Computed values

HISS gives interstitial oxygen close to the interface of a-HfO$_2$ on 1L WS$_2$ (0.3 Å into the monolayer WS2 from interface 1, bonded to 3 Hf at charge +1, bonded to 3 Hf at charge -2) (remark: one site in one model; one charge is only metastable; includes a wider rearrangement of the stack; the defect moves or rebonds away from this site; not converged with the cell's size; its depth differs with its charge; the same calculation in HSE06 missed its lab check) an E(0/-1) − E$_v$, 1L-WS$_2$ of 2.64 eV.